Calculated properties

* α-cristobalite SiO<sub>2</sub>(101) surface with 4.9 single silanol groups per nm², N atom (in CH4Cl2HfN; bonded to H, C and Hf; accepting an H bond from O) of the adsorbed product of the step O-HfCl3* + MeNH2 → O-HfCl2(NHMe)* + HCl (earlier: HfCl4 binds at O-H and loses Cl as HCl), coverage = 0.61/nm2: PBEsol ΔSCF on r²SCAN+rVV10 geometries (remark: its lab check passed, but had no case like this; the product may have lower forms) core-level N 1s binding energy (from the vacuum level of the adsorbate-free surface, calibrated to one measured line) 403.88 eV
* adsorbate-free β-Si<sub>3</sub>N<sub>4</sub>(0001), surface N atom (bonded to N and 2 Si; 1.9 Å below the adsorbate-free surface's top heavy atom) beside adsorbed atomic O, coverage = 0.67/nm2: r²SCAN ΔSCF on r²SCAN+rVV10 geometries (remark: its lab check passed, but had no case like this; the surface is metastable, as it has a lower form; a bond of the surface opens) core-level N 1s binding energy (from the vacuum level of the adsorbate-free surface, calibrated to one measured line) 403.56 eV, core-level N 1s binding-energy shift (relative to the substrate's own line) 0.92 eV, initial-state part of the N 1s shift (relative to the substrate's own line) 0.68 eV, final-state (screening) part of the N 1s shift (relative to the substrate's own line) 0.24 eV
* gaseous N,N'-dimethylacetamidine (HMe-amd), N atom (bonded to 2 C), isolated gas-phase molecule: HSE06 ΔSCF on r²SCAN+rVV10 geometries core-level N 1s binding energy (from the vacuum level, calibrated to one measured line) 403.14 eV, core-level N 1s binding-energy shift (relative to N bonded to 3 H in gaseous NH3) -2.38 eV
* amino-functionalized (001) facet of monoclinic-phase HfO<sub>2</sub>, carrying 3.8 NH<sub>2</sub> bridges and 3.8 OH bridges per nm², surface N atom (bonded to 2 H and Hf, and to C of the adsorbate; 1.2 Å above the adsorbate-free surface's top heavy atom) beside intact adsorbed acetic acid, coverage = 0.95/nm2: r²SCAN ΔSCF on r²SCAN+rVV10 geometries (remark: its lab check passed, but had no case like this; the surface is metastable, as it has a lower form; at best metastable, as a reacted form is lower; a bond of the surface opens) core-level N 1s binding energy (from the vacuum level of the adsorbate-free surface, calibrated to one measured line) 404.53 eV